compound; space group; system; experiment; method; calculated band gap [eV]
Ta2VCr; P4/mmm; -; -; HSE06 hybrid DFT; 0.00
Ir3Ti4; P63/m; -; -; HSE12s; 0.00
CoRu2; P-3m1; (0001) surface plane, 18.9 Å thick layer; -; HISS; 0.00
CuCr2Se4; Fd-3m; -; band gap = 0 eV (spinel, metallic, no gap); DFT (PBEsol); 0.00
In6Ag3Ba2; P-62m; -; -; HISS; 0.00
Ni2CoSi3; P21/m; -; -; HSE06 hybrid DFT; 0.00
In2Au3Pt; C2/m; (100) surface plane, 12.7 Å thick layer; -; r²SCAN+SOC; 0.00
CuTaGe; Pnma; (001) surface plane, 3.7 Å thick layer; -; HSE06 hybrid DFT; 0.00